Task: estimate the phonons at Γ and the response to a field (r²SCAN) result for Cs4TiSiAs4 (space group I222) (temperature: 900, bands: hse06, carriers: holes, doping: 19).
Answer: static permittivity, as AMSET was given it 10.5 and polar phonon's effective energy 13 meV

Q: What does phonons at Γ and the response to a field (r²SCAN+rVV10) give for ZnSb2 (space group #33)?
A: The static permittivity, as AMSET was given it is 13.5 and the polar phonon's effective energy is 19 meV.

Q: What does phonons at Γ and the response to a field (r²SCAN+rVV10) give for Ba2AuP (space group #63)?
A: The static permittivity, as AMSET was given it is 30.3 and the polar phonon's effective energy is 26 meV.

Q: What does phonons at Γ and the response to a field (r²SCAN) give for Ca2AuP (space group #11) (temperature: 600, bands: hse06, carriers: electrons, doping: 19)?
A: The static permittivity, as AMSET was given it is 23.1 and the polar phonon's effective energy is 33 meV.

Q: What does phonons at Γ and the response to a field (r²SCAN+rVV10) give for NaAlTe3 (space group #62) (temperature: 600, bands: hse06, carriers: electrons, doping: 19)?
A: The static permittivity, as AMSET was given it is 8.3 and the polar phonon's effective energy is 25 meV.

Task: estimate the phonons at Γ and the response to a field (r²SCAN) result for ordered W0.5Mo0.5Te2 (space group #51) (temperature: 600, bands: hse06, carriers: holes, doping: 19).
Answer: static permittivity, as AMSET was given it 14.8 and polar phonon's effective energy 29 meV

Q: What does phonons at Γ and the response to a field (r²SCAN+U) give for Cu2SO4 (space group #70) (temperature: 600, bands: hse06, carriers: holes, doping: 19)?
A: The static permittivity, as AMSET was given it is 8.5 and the polar phonon's effective energy is 31 meV.

Q: What does phonons at Γ and the response to a field (r²SCAN+rVV10) give for Au3SbS3 (space group R3c) (temperature: 600, bands: hse06, carriers: electrons, doping: 19)?
A: The static permittivity, as AMSET was given it is 14.3 and the polar phonon's effective energy is 18 meV.

Q: What does phonons at Γ and the response to a field (r²SCAN+rVV10) give for Zn2Sn2As3P (space group C2)?
A: The static permittivity, as AMSET was given it is 14.8 and the polar phonon's effective energy is 33 meV.

Q: What does phonons at Γ and the response to a field (r²SCAN) give for AgInTeSe (space group #24) (temperature: 900, bands: hse06, carriers: holes, doping: 19)?
A: The static permittivity, as AMSET was given it is 12.1 and the polar phonon's effective energy is 21 meV.

Q: What does phonons at Γ and the response to a field (r²SCAN+rVV10) give for Sr2CdSb2 (space group Cmc21) (temperature: 600, bands: hse06, carriers: holes, doping: 19)?
A: The static permittivity, as AMSET was given it is 16.0 and the polar phonon's effective energy is 18 meV.

Q: What does phonons at Γ and the response to a field (r²SCAN) give for Ag2ZnSiTe4 (space group #82) (temperature: 300, bands: hse06, carriers: electrons, doping: 19)?
A: The static permittivity, as AMSET was given it is 11.3 and the polar phonon's effective energy is 21 meV.